PBEsol run on Mo2LiNaO4 (C2/m) finished: E_f = -1.93 eV atom⁻¹
PBE run on Ru (Fm-3m) finished: density of states within about 0.2 eV of the Fermi energy = 1.102 states/eV per atom, Fermi velocity averaged over the Fermi surface = 6.739 10⁵ m/s, modulus of rigidity (Hill average) = 182.9 GPa, Young's modulus E in the Hill approximation = 458.3 GPa, C11 = 470.4 GPa, C12 = 228.4 GPa [experiment: Ru (P63/mmc): Young's modulus = 410 GPa (293 K); Ru (hcp, P63/mmc): shear modulus = 173 GPa]